Simulation summary

formula, symmetry, case, theory, surface formation energy [J/m^2]
NbMoSi, Pnma, "(001)-oriented surface, film 12.0 angstroms in thickness", r2SCAN meta-GGA, 2.54